According to LAK on r²SCAN geometries, an O vacancy holding one H (charge 0; as H on metal; the missing O was bonded to 3 Ga; nearest metals Ga at 1.7 Å, Ga at 1.8 Å, Ga at 2.4 Å, Ga at 3.4 Å and Ga at 3.7 Å) in a-GaZnO (Ga:Zn = 5:1) (remark: not checked against measurements; a learned potential made the glass; this form is never the stable one in HSE06) has a standard deviation σ of the entire In, Ga and H hyperfine pattern in ESR of 51.3 mT, a standard deviation of the full EPR spectrum due to In, Ga and H hyperfine splittings excluding the largest-contributing nucleus of 22.1 mT and a spin delocalization (participation ratio, fraction of the ~170-atom cell) of 0.043.
According to PBE0-D3(BJ), the gas-phase reaction Te(OEt)2 → Te(OH)(OEt) + C2H4 (remark: not checked against measurements) has a single-step barrier height in enthalpy at 298 K of 237.5 kJ/mol and a one-step activation entropy at 298 K and 1 bar of 19 J/(mol K).
At the RPBE//r²SCAN+rVV10 level, a neutral C atom on Si's site in H-terminated Si(110) (1.25 nm² cell) (remark: r2SCAN+rVV10 missed its lab check) shows a ΔE_seg from layer 6 to the surface layer, negative when the atom prefers the surface layer of -1.26 eV, a ΔE_seg from layer 6 to layer 2, negative when the atom prefers layer 2 of -0.40 eV, a ΔE_seg from layer 6 to layer 3, negative when the atom prefers layer 3 of -0.09 eV and a segregation energy from the sixth to the fourth atomic layer, negative if favourable of -0.04 eV.
At the RPBE//rev-vdW-DF2 level, scission of surface-bound CH3C(C)CHC(C)CH3 into surface-bound CH3C(C)CHCCH3 and a carbon adatom on Ru(0001) shows a barrier height from the adsorbed reactant to the transition state of 1.65 eV.
At the r²SCAN+rVV10 level, Si(OEt)4 adsorbed on hydroxylated bixbyite Y2O3(111), with 3.1 bridging OH per nm² (coverage 0.52 per nm², intact) (remark: not checked against measurements) shows an adsorption energy, defined as E(adsorbate/surface) − E(surface) − E(free adsorbate) of -2.62 eV.
According to rev-vdW-DF2, Br-doped stepped Ir(211) (one dopant atom on the Ir site 4.6 Å below the surface) (remark: this method missed its lab check on pure metals) has a ΔE for host + HBr(g) → host with Br replacing one Ir + ½ H2(g) + Ir(s) of 4.73 eV.
At the r²SCAN+rVV10 level, vanadium on B's site in free-standing monolayer h-BN shows a preferred charge state when the Fermi level lies at the middle of the band gap of 0.00 e.
According to r2SCAN meta-GGA, a Zn atom (bonded to 4 O; to 5 O without the defect; 2.25 Å from the defect) at an O vacancy (charge 0; the missing O was bonded to 1 Ga and 3 Zn; nearest metals Zn at 1.7 Å, Ga at 1.8 Å, Zn at 2.2 Å, Zn at 3.3 Å and Zn at 3.5 Å) in a-InGaZnO4 at a low density of 5.53 g/cm³ (remark: such values missed their lab check; a learned potential made the glass) has a ⁶⁷Zn quadrupole coupling constant (C_Q) of -32.9 MHz and a ηQ of 0.77.
According to RPA@PBEsol//r²SCAN+rVV10, HCl/GaN(0001) with OH and H2O on the top-layer Ga atoms in a 3:1 ratio (coverage 0.95 per nm², intact) (remark: not checked against measurements; the slab has an unscreened polarization field; the surface is metastable, as it has a lower form; at best metastable, as a reacted form is lower in r2SCAN+rVV10) has an adsorption energy, defined as E(adsorbate/surface) − E(surface) − E(free adsorbate) of -0.21 eV.
At the B3LYP-D4/C-PCM level, the third intermediate in the aqueous cleavage of the Si-N bond of Si(NH2)2(OH)-NHSiH3 (a cluster model of silicon nitride) by water (helped by HF) (3 further explicit waters, etchant at 1 mol/L, associative path; at this point: adduct) shows a Si–N(leaving group) distance of 2.027 Å.
At the optB88-vdW//r²SCAN+rVV10 level, tetrakis(dimethylamido)hafnium adsorbed on a full inhibitor layer of trimethoxy(propyl)silane (bound by Si(nPr)(OMe)3 + H* → SiC5H13O2* + CH4O; 2.8 per nm²) on amorphous SiO2 with 4.1 OH per nm² (1.45 nm² cell) (remark: not checked against measurements; one patch of a glass that a learned potential made; the slab has a lower form) shows an E_ads of the molecule (negative = bound) of -0.94 eV.
At the B2GP-PLYP-D3(BJ)//ωB97X-D3(BJ) level, the gas-phase dissociative ionization e⁻ + Mo(iPrCp)2H → Mo(iPrCp)H⁺ + iPrCp + 2 e⁻ (remark: not checked against measurements; a ground state's spin is unsure) shows a thermochemical threshold at 0 K of 11.40 eV.